r2SCAN gives cubic Rh₄Ni₃PtGe₄ (space group P-43m, #215) (under an applied pressure of 6 GPa) a calculated band gap E_g of 0.0 eV.